Calculated properties

Calculations on Ca2Pt3CuGa4 (P-4m2) with r²SCAN yield an intensity reflection coefficient at 450 nm of 58 %, an intensity reflection coefficient at 550 nm of 67 %, an intensity reflection coefficient at 633 nm of 71 % and an intensity reflection coefficient at 650 nm of 72 %.
Calculations on tetragonal InNbNi6 (P4/mmm) with r²SCAN yield an intensity reflection coefficient at 450 nm of 60 %, an intensity reflection coefficient at 550 nm of 60 %, an intensity reflection coefficient at 633 nm of 68 % and an intensity reflection coefficient at 650 nm of 70 %.
Calculations on α-MgPd3 (I4/mmm) with r²SCAN yield an intensity reflection coefficient at 450 nm of 59 %, an intensity reflection coefficient at 550 nm of 61 %, an intensity reflection coefficient at 633 nm of 63 % and an intensity reflection coefficient at 650 nm of 63 %.
With r²SCAN, we obtain for tetragonal Nb5Sb2Ti (P-4m2) an intensity reflection coefficient at 450 nm of 55 %, an intensity reflection coefficient at 550 nm of 57 %, an intensity reflection coefficient at 633 nm of 56 % and an intensity reflection coefficient at 650 nm of 57 %.
With r²SCAN+rVV10, we obtain for trigonal Br9Cs3Pb2 (P-3m1) an intensity reflection coefficient at 450 nm of 16 %, an intensity reflection coefficient at 550 nm of 8 %, an intensity reflection coefficient at 633 nm of 8 % and an intensity reflection coefficient at 650 nm of 8 %.
With r²SCAN, we obtain for MgCu2Si (Cmcm) an intensity reflection coefficient at 450 nm of 45 %, an intensity reflection coefficient at 550 nm of 62 %, an intensity reflection coefficient at 633 nm of 58 % and an intensity reflection coefficient at 650 nm of 59 %.
Calculations on cubic PuRh3 (Pm-3m) with r²SCAN yield an intensity reflection coefficient at 450 nm of 62 %, an intensity reflection coefficient at 550 nm of 61 %, an intensity reflection coefficient at 633 nm of 64 % and an intensity reflection coefficient at 650 nm of 64 %.
Calculations on tetragonal AuInTi2 (P4/mmm) with r²SCAN yield an intensity reflection coefficient at 450 nm of 44 %, an intensity reflection coefficient at 550 nm of 46 %, an intensity reflection coefficient at 633 nm of 48 % and an intensity reflection coefficient at 650 nm of 49 %.
Calculations on orthorhombic IrNbPtTa (Pmmm) with r²SCAN yield an intensity reflection coefficient at 450 nm of 59 %, an intensity reflection coefficient at 550 nm of 57 %, an intensity reflection coefficient at 633 nm of 54 % and an intensity reflection coefficient at 650 nm of 54 %.
With r²SCAN, we obtain for orthorhombic PdZn5 (Pmmn) an intensity reflection coefficient at 450 nm of 67 %, an intensity reflection coefficient at 550 nm of 72 %, an intensity reflection coefficient at 633 nm of 75 % and an intensity reflection coefficient at 650 nm of 76 %.
Calculations on tetragonal HfRh2Sc (P4/mmm) with r²SCAN yield an intensity reflection coefficient at 450 nm of 32 %, an intensity reflection coefficient at 550 nm of 37 %, an intensity reflection coefficient at 633 nm of 51 % and an intensity reflection coefficient at 650 nm of 53 %.
Calculations on orthorhombic Ca2Cu4Ge4Y (Immm) with r²SCAN yield an intensity reflection coefficient at 450 nm of 40 %, an intensity reflection coefficient at 550 nm of 41 %, an intensity reflection coefficient at 633 nm of 43 % and an intensity reflection coefficient at 650 nm of 44 %.
Calculations on cubic AgInScY (F-43m) with r²SCAN yield an intensity reflection coefficient at 450 nm of 40 %, an intensity reflection coefficient at 550 nm of 41 %, an intensity reflection coefficient at 633 nm of 48 % and an intensity reflection coefficient at 650 nm of 49 %.
Calculations on trigonal Ag3Ga2Zn4 (P3m1) with r²SCAN yield an intensity reflection coefficient at 450 nm of 80 %, an intensity reflection coefficient at 550 nm of 79 %, an intensity reflection coefficient at 633 nm of 79 % and an intensity reflection coefficient at 650 nm of 80 %.
Calculations on orthorhombic SZr3 (Cmcm) with r²SCAN yield an intensity reflection coefficient at 450 nm of 53 %, an intensity reflection coefficient at 550 nm of 54 %, an intensity reflection coefficient at 633 nm of 56 % and an intensity reflection coefficient at 650 nm of 56 %.
Calculations on Y6Si2Te3S (C2/m) with r²SCAN+rVV10 yield an intensity reflection coefficient at 450 nm of 30 %, an intensity reflection coefficient at 550 nm of 32 %, an intensity reflection coefficient at 633 nm of 37 % and an intensity reflection coefficient at 650 nm of 37 %.
With r²SCAN, we obtain for Y4Ga12Al (Im-3m) an intensity reflection coefficient at 450 nm of 67 %, an intensity reflection coefficient at 550 nm of 73 %, an intensity reflection coefficient at 633 nm of 72 % and an intensity reflection coefficient at 650 nm of 72 %.
With r²SCAN, we obtain for tetragonal Pd6ScZn (P4/mmm) an intensity reflection coefficient at 450 nm of 59 %, an intensity reflection coefficient at 550 nm of 57 %, an intensity reflection coefficient at 633 nm of 52 % and an intensity reflection coefficient at 650 nm of 51 %.
Calculations on monoclinic Au5Ga4Ni (C2/m) with r²SCAN yield an intensity reflection coefficient at 450 nm of 60 %, an intensity reflection coefficient at 550 nm of 63 %, an intensity reflection coefficient at 633 nm of 67 % and an intensity reflection coefficient at 650 nm of 68 %.
Calculations on tetragonal BiLa5Ru2 (I4/mcm) with r²SCAN yield an intensity reflection coefficient at 450 nm of 47 %, an intensity reflection coefficient at 550 nm of 51 %, an intensity reflection coefficient at 633 nm of 50 % and an intensity reflection coefficient at 650 nm of 50 %.
With r²SCAN, we obtain for orthorhombic TaW5 (Cmmm) an intensity reflection coefficient at 450 nm of 52 %, an intensity reflection coefficient at 550 nm of 54 %, an intensity reflection coefficient at 633 nm of 57 % and an intensity reflection coefficient at 650 nm of 58 %.
With r²SCAN, we obtain for hexagonal AlCu3Ti2 (P6_3/mmc) an intensity reflection coefficient at 450 nm of 55 %, an intensity reflection coefficient at 550 nm of 57 %, an intensity reflection coefficient at 633 nm of 58 % and an intensity reflection coefficient at 650 nm of 59 %.
With r²SCAN, we obtain for La2Ag3InAl4 (P-4m2) an intensity reflection coefficient at 450 nm of 52 %, an intensity reflection coefficient at 550 nm of 53 %, an intensity reflection coefficient at 633 nm of 54 % and an intensity reflection coefficient at 650 nm of 53 %.
Calculations on tetragonal Ga3La2Pd4Sb (P-4m2) with r²SCAN yield an intensity reflection coefficient at 450 nm of 39 %, an intensity reflection coefficient at 550 nm of 58 %, an intensity reflection coefficient at 633 nm of 61 % and an intensity reflection coefficient at 650 nm of 61 %.